Simulation summary

At the r2SCAN with a full core hole level, an O atom (neighbours Ga at 1.85 Å (which has 4 O), Ga at 1.89 Å (4 O), Ga at 1.89 Å (4 O)) in amorphous In-Ga oxide (In:Ga = 1:5) (defect-free, quenched sample 4, 1 eV broadening, energy scale calibrated to ZnO's measured peak) (remark: such values missed their lab check; a learned potential made the glass) shows an onset of the O K-edge absorption (where the cross-section reaches 0.25 Mb) of 533.06 eV, a centroid of the O K-edge absorption (over 528 to 548 eV) of 538.89 eV, a peak energy of the O K-edge absorption (1st of 3 peaks) of 534.6 eV, a peak energy of the O K-edge absorption (2nd of 3 peaks) of 540.2 eV and a peak energy of the O K-edge absorption (3rd of 3 peaks) of 546.0 eV.
At the r2SCAN + T-matrix and Boltzmann transport level, substitutional Fe in diamond (carbon) (charge state +1, 1 unpaired electron, free-carrier scattering neglected, defect concentration 1 × 10²⁰ cm⁻³) (remark: this method missed its lab check on dopants that give free carriers; leaves out scattering by the defect's spin or reorientation) shows a reduction of the lattice thermal conductivity at 300 K of 74 % and an added thermal resistivity at 300 K of 1.2 m K/kW.